{"formula": "YAuSe2", "sg": "R-3m", "xc": "r²SCAN", "electron effective mass [mₑ]": 0.33}
{"formula": "CdPb3SeTe3", "sg": "R3m", "xc": "PBEsol", "electron effective mass [mₑ]": 0.18}
{"formula": "YVS4", "sg": "I41/a", "xc": "PBEsol", "electron effective mass [mₑ]": 1.36}
{"formula": "Ag2InGaO4", "sg": "R-3m", "case": "superlattice, 1/1 stacking", "xc": "PBEsol", "electron effective mass [mₑ]": 0.30}
{"formula": "ScLiO2", "sg": "R-3m", "xc": "PBEsol+U", "electron effective mass [mₑ]": 0.56}
{"formula": "BaPtF6", "sg": "R-3m", "xc": "LDA", "electron effective mass [mₑ]": 1.35}
{"formula": "Na2LiPSe4", "sg": "I-4", "xc": "PBEsol", "electron effective mass [mₑ]": 0.86}
{"formula": "Na2LaBiTeS3", "sg": "Pm", "xc": "HSE06", "remark": "doubtful", "electron effective mass [mₑ]": 0.27}
{"formula": "Be2Si2P3As", "sg": "C2", "xc": "PBEsol", "electron effective mass [mₑ]": 0.32}
{"formula": "MgInAlSe4", "sg": "I-4", "xc": "BLYP", "electron effective mass [mₑ]": 0.21}
{"formula": "Rb2SnCl2I4", "sg": "C2/m", "xc": "r²SCAN", "electron effective mass [mₑ]": 0.44}
{"formula": "Na2HgSiTe4", "sg": "I-42m", "xc": "r²SCAN", "electron effective mass [mₑ]": 0.16}
{"formula": "NaAg2BiBr4Cl2", "sg": "P1", "xc": "PBEsol", "electron effective mass [mₑ]": 1.03}
{"formula": "ScInAl2N4", "sg": "P-4m2", "xc": "SCAN", "electron effective mass [mₑ]": 0.29}
{"formula": "LuBS3", "sg": "C2/m", "xc": "r2SCAN+D3(BJ)-ATM+SOC", "electron effective mass [mₑ]": 0.84}
{"formula": "stannite Cu2ZnSiS4", "sg": "I-42m", "xc": "PBEsol", "electron effective mass [mₑ]": 0.20}
{"formula": "CaMg2AsBi", "sg": "P3m1", "xc": "TASK", "electron effective mass [mₑ]": 0.43}
{"formula": "Cs2TiI2Br4", "sg": "I4/mmm", "xc": "r²SCAN", "remark": "doubtful", "electron effective mass [mₑ]": 2.13}
{"formula": "LiIrAs2O6", "sg": "R3", "xc": "HSE06", "remark": "doubtful: it relaxed to a cell whose proportions differ from the given one's by over 8%", "electron effective mass [mₑ]": 1.58}
{"formula": "Cd2HgZnTe4", "sg": "Pm", "xc": "LDA", "remark": "doubtful: the gap is so narrow that the bands may be inverted", "electron effective mass [mₑ]": 0.03}
{"formula": "KCdSbI5Br", "sg": "P1", "xc": "PBEsol", "electron effective mass [mₑ]": 0.85}
{"formula": "NaKH2", "sg": "R3m", "xc": "LDA", "electron effective mass [mₑ]": 0.46}
{"formula": "Cs3Rb3Au2Br4", "sg": "C2/m", "xc": "PBEsol", "electron effective mass [mₑ]": 0.63}
{"formula": "MgRuSi2O6", "sg": "C2/m", "xc": "HSE03", "electron effective mass [mₑ]": 0.46}